{"formula": "elemental silicon", "case": "O interstitial paired with a lattice vacancy, charge +1, spin 1/2, about C2v symmetry, nucleus: Si with 3 Si at 2.32 to 2.33 Å, with the most spin, mean of 2 alike", "xc": "DD-PBE0 on HSE06 geometries", "Voronoi spin population of the atom [electrons]": 0.279}
{"formula": "InGaZnO4", "sg": "P2/m", "case": "Os on Ga's site, Ga and Zn ordered in rows, charge +3, spin 1, about Cs symmetry, nucleus: Os with 5 O at 1.76 to 2.06 Å, part of the defect and with the most spin", "xc": "HSE", "Voronoi spin population of the atom [electrons]": 1.226, "l = 0 projected spin population in the atom's PAW sphere [electrons]": 0.067, "atomic p spin population ρ_p (PAW sphere) [electrons]": 0.007, "d-projected spin magnetization within the atom's PAW sphere [electrons]": 1.234, "f-orbital spin population in the atom's PAW sphere [electrons]": -0.007}